Calculated properties

According to r2SCAN meta-GGA, BaPt2Ga (P63/mmc) has an electron occupation of the 5p subshell per barium atom of 6.0, a centroid of the occupied Ba 5p PDOS (E_F = 0) of -13.58 eV, an electron occupation of the 5d subshell per platinum atom of 9.2, a centroid of the occupied Pt 5d PDOS (E_F = 0) of -3.07 eV, an electron occupation of the 4s subshell per gallium atom of 1.3 and a centroid of the occupied Ga 4s PDOS (E_F = 0) of -6.94 eV.
According to r2SCAN+U, Tl2Mn3F8 (No. 12) has an electron occupation of the 6s subshell per thallium atom of 1.9, a barycentre of the filled part of the Tl 6s band referenced to the valence band edge E_v of -3.36 eV, an electron occupation of the 6p subshell per thallium atom of 0.4, a barycentre of the filled part of the Tl 6p band referenced to the valence band edge E_v of -4.33 eV, an electron occupation of the 3d subshell per manganese atom of 5.1 and a barycentre of the filled part of the Mn 3d band referenced to the valence band edge E_v of -2.06 eV.
At the r2SCAN meta-GGA level, Sr6CuAg2 (No. 12) shows an electron occupation of the 3d subshell per copper atom of 9.9, a centroid of the occupied Cu 3d PDOS (E_F = 0) of -3.01 eV, an electron occupation of the 4d subshell per silver atom of 9.9 and a centroid of the occupied Ag 4d PDOS (E_F = 0) of -5.00 eV.
According to r2SCAN+U+rVV10, Ni3(P2O7)2 (No. 2) has an electron occupation of the 3d subshell per nickel atom of 8.1, a barycentre of the filled part of the Ni 3d band referenced to the valence band edge E_v of -2.61 eV, an electron occupation of the 3p subshell per phosphorus atom of 1.1, a barycentre of the filled part of the P 3p band referenced to the valence band edge E_v of -5.60 eV, an electron occupation of the 2p subshell per oxygen atom of 5.0 and a barycentre of the filled part of the O 2p band referenced to the valence band edge E_v of -3.28 eV.
At the r2SCAN+U level, Na4NiSeO6 (C2) shows an electron occupation of the 3d subshell per nickel atom of 8.2, a barycentre of the filled part of the Ni 3d band referenced to the valence band edge E_v of -2.60 eV, an electron occupation of the 4p subshell per selenium atom of 1.5, a barycentre of the filled part of the Se 4p band referenced to the valence band edge E_v of -6.20 eV, an electron occupation of the 2p subshell per oxygen atom of 5.1 and a barycentre of the filled part of the O 2p band referenced to the valence band edge E_v of -2.47 eV.
At the r2SCAN meta-GGA level, Tb2Te4O11 (No. 15) shows an electron occupation of the 2p subshell per oxygen atom of 5.0 and a barycentre of the filled part of the O 2p band referenced to the valence band edge E_v of -2.61 eV.
At the r2SCAN meta-GGA level, Ca6EuO(PO4)4 (No. 166) shows an electron occupation of the 2p subshell per oxygen atom of 5.1 and a barycentre of the filled part of the O 2p band referenced to the valence band edge E_v of -6.46 eV.
At the r2SCAN+rVV10 level, C8H24Cl2S2Sb2Sn (P21/c) shows an electron occupation of the 5s subshell per tin atom of 1.2, a barycentre of the filled part of the Sn 5s band referenced to the valence band edge E_v of -6.77 eV, an electron occupation of the 5p subshell per tin atom of 1.8, an electron occupation of the 2p subshell per carbon atom of 3.6, a barycentre of the filled part of the C 2p band referenced to the valence band edge E_v of -4.51 eV and an electron occupation of the 5s subshell per antimony atom of 1.2.
At the r2SCAN meta-GGA level, SrB2S4 (No. 66) shows an electron occupation of the 2p subshell per boron atom of 2.3, an electron occupation of the 3p subshell per sulfur atom of 4.6 and a barycentre of the filled part of the S 3p band referenced to the valence band edge E_v of -2.63 eV.
According to r2SCAN meta-GGA, Pb2LaSbO6 (No. 148) has an electron occupation of the 2p subshell per oxygen atom of 4.9 and a barycentre of the filled part of the O 2p band referenced to the valence band edge E_v of -2.05 eV.
According to r2SCAN meta-GGA, Mg13Al16 (No. 217) has an electron occupation of the 3p subshell per aluminum atom of 2.6 and a centroid of the occupied Al 3p PDOS (E_F = 0) of -3.54 eV.
According to r2SCAN+rVV10, K2TiS3 (No. 15) has an electron occupation of the 3p subshell per potassium atom of 6.0, a barycentre of the filled part of the K 3p band referenced to the valence band edge E_v of -13.30 eV, an electron occupation of the 3d subshell per titanium atom of 2.6, an electron occupation of the 3p subshell per sulfur atom of 4.9 and a barycentre of the filled part of the S 3p band referenced to the valence band edge E_v of -1.92 eV.